Simulation summary

MACE-MPA-0 (machine-learned potential) gives a sheet of MgI2 (+1.6% uniaxial strain in its plane, at right angles to a shortest lattice vector) a lowest optical phonon at the zone centre (negative if imaginary) of 56.97 cm⁻¹.

PBEsol predicts that an isolated sheet of AgBr (silver monobromide) has a mean distance to the nearest neighbour of 2.704 Å, a height between the outermost atoms of 3.880 Å, a lattice constant a of 4.246 Å and a mean distance from the Ag site to its 7 nearest neighbours of 2.804 Å.

PBE predicts that monoclinic Li2HfWO6 [C2] (under uniaxial strain of -1.6% in the [001] direction) has a longest distance from O to its first shell of neighbours of 2.180 Å and a mean transverse strain of -0.078 %.

PET-MAD-S 1.6 (machine-learned potential) gives monoclinic Hf3Zr3CN5 [P2/m] an energy of formation of -1.85 eV/atom.

PBEsol predicts that rhombohedral ScZnAlO4 [R3m] (-1% (0001) biaxial strain) has a computed smallest direct gap of 3.165 eV.

PBE gives CoSi [Pm-3m] (on the lattice of RuSi) a mean distance to the nearest neighbour of 2.543 Å and a mean distance from the Co site to its 8 nearest neighbours of 2.543 Å.

MACE-MPA-0 (machine-learned potential) gives rhombohedral Ag3Cu3Al2 [R-3m] a shear modulus (Hill average) of 23.51 GPa, a Young's modulus (Hill average) of 65.78 GPa, an elastic constant C11 of 177.5 GPa, an elastic constant C12 of 81.61 GPa, an elastic constant C13 of 67.47 GPa and an elastic constant C33 of 192.2 GPa.

PBE gives monoclinic Os2GaP [P21] (same cell size and shape as Fe2GaP) a mean distance to the nearest neighbour of 2.290 Å and a mean distance from the Os site to its first shell of neighbours of 2.329 Å.